Simulation summary

## marcasite iron ditelluride, (010)-oriented surface, film thickness 6.3 Å
MACE-MPA-0 (machine-learned potential) results
surface energy: 0.54 J/m^2

## 3R-tungsten disulfide (space group R3m), sheet, 1L nanosheet
HSE06@PBE results
E_vac − E_CBM: 3.54 eV

## Ag5Pb2O6 (space group P-31m), neutral H interstitial, 26-atom cell, from the pure elements
SCAN results
remark: doubtful: it includes the strain energy of another functional's geometry
formation enthalpy: -0.41 eV

## beta-gallium(II) sulfide, Pb_Ga defect, +1% biaxial strain in the (0001) plane, 1/16 doping
AM05 results
remark: doubtful: it includes the strain energy of another functional's geometry
substitution energy E_sub: 2.11 eV

## AlGa₂In₃P₆ (space group P3m1), Al_In[0] defect (site 3 of 3), 36-atom host supercell, chemical potentials taken from the elemental phases
PET-OMat-S+D3(BJ) (machine-learned potential) results
formation enthalpy: -0.94 eV

## ordered W₀.₅Mo₀.₅S₀.₅Te₁.₅ (space group P3m1), Bi_Mo defect, on 1 of 4 sublattice sites
rev-vdW-DF2 results
substitution energy E_sub: 3.45 eV

## ZrMoN2 (space group P-6m2), (11-20) surface, 4.5 Å film
PET-OMat-S (machine-learned potential) results
surface energy: 1.24 J/m^2

## AlCu₆Ir (space group P4/mmm)
LAK results
N(E) within ~0.4 eV of E_F: 0.341 states/eV per atom